Simulation summary

Compound, Symmetry, Case, Theory, Remark, Result, measured
BaSrCeHfO6, P-1, -, r²SCAN, -, magnetic moment 0.00 Bohr magnetons per atom, -
Mg2HgZnS4, I-42m, -, HSE06, -, calculated Eg (direct) 2.83 eV, -
KCuNb3O9, Pnc2, -, r²SCAN+U, the magnetic order is undecided, magnetic moment 0.04 Bohr magnetons per atom, -
RbK2Ag3Sb2, R-3m, -, AFQMC on cohesion (against r²SCAN+rVV10), -, auxiliary-field quantum Monte Carlo correction to the cohesive energy -0.14 eV per atom, -
Sr4Hf3O10, I4/mmm, -, an optimally tuned hybrid with spin-orbit coupling, -, calculated bandgap 6.14 eV, -
Fe2MnAl, I4/mmm, -, r²SCAN with spin-orbit coupling in second variation, -, r2SCAN orbital moment on the atom with the largest magnetic moment 0.014 μ_B, -
Y3MgN, Imma, (110) surface, r²SCAN, -, surface formation energy 1.40 J/m2, -
EuAuGa, Pnma, -, r²SCAN, -, "maximum atomic magnetic moment μ_max 6.79 μ_B; magnetization 0.00 T; magnitude of the spin polarization at the Fermi level 0.00 %; lowest energy among non-FM spin configurations, referenced to FM -14 meV per magnetic atom", -
Zn3WN4, Pmn21, -, r²SCAN, -, shear modulus 67 GPa; Young's modulus 176 GPa, -
Zn2SiTe4, I-42m, -, "a photovoltaic cell's simulation (drift-diffusion, with HSE06's gap and AMSET on r²SCAN's bands)", -, power conversion efficiency under 520 nm laser illumination 8.9 %; fill factor under 520 nm laser illumination 66 %; Isc per watt of incident laser power at 520 nm 122 mA/W; open-circuit voltage under 520 nm laser illumination 1.10 V, -
KScO2(10-11) slab, R-3m, -, r²SCAN, -, surface formation energy 0.86 J/m2, -
rock-salt BaO, -, -, diffusion Monte Carlo on cohesion (with LDA's fixed nodes), -, E_coh (DMC) 5.043 eV per atom, cohesive energy = 5.1 eV per atom (heats of formation)
CuAl3As2Se2, P-4m2, -, DD-RSH-CAM with spin-orbit coupling, -, calculated minimum direct energy gap less the fundamental gap with the dielectric-dependent range-separated hybrid DD-RSH-CAM 0.00 eV, -
FeZn, P4/mmm, -, r²SCAN, -, shear modulus 56 GPa; Young's modulus 147 GPa, -
tetragonal tungsten bronze Ba3Ta5O15(110) slab, -, -, r²SCAN, -, surface formation energy 1.29 J/m2, -
LiCaFeN2, P2_1/c, -, r²SCAN, -, calculated Eg (direct) 1.17 eV, -
Pd2Au3(010) slab, Cmcm, -, r²SCAN, -, E_vac − EF 5.22 eV, -
CrGeSbO6, P-421m, -, r²SCAN+U, -, calculated bandgap 0.77 eV, -
MoNiSi, Pnma, -, r²SCAN, -, magnetic moment 0.00 Bohr magnetons per atom, -
chalcopyrite BeSiAs2, -, -, "HSE06, with r²SCAN's spin-orbit correction", -, calculated band gap Eg in the photovoltaic cell 1.56 eV, -
MnCoAs, Pnma, -, r²SCAN, -, shear modulus 66 GPa; Young's modulus 160 GPa, -
Ba(ClO3)2(100) slab, Fdd2, -, r²SCAN, -, surface formation energy 0.31 J/m2, -
MoRu2, C2/m, -, "r²SCAN, harmonic", -, "lowest Γ-point optical phonon frequency (r2SCAN, negative if imaginary) 101 cm⁻¹; frequency of the top phonon branch at Γ at the r2SCAN level, ignoring LO-TO splitting 252 cm⁻¹; minimum r2SCAN phonon frequency at cell-doubling zone-boundary points (negative if imaginary) 78 cm⁻¹; frequency of the most unstable phonon mode from r2SCAN (negative, or 0 if all modes are stable) 0 cm⁻¹; maximum phonon frequency (r2SCAN) 253 cm⁻¹; average phonon frequency ⟨ω⟩ calculated with r2SCAN 176 cm⁻¹", -
HgBeSe2, I-42d, -, r²SCAN+rVV10, -, shear modulus 29 GPa; Young's modulus 76 GPa, -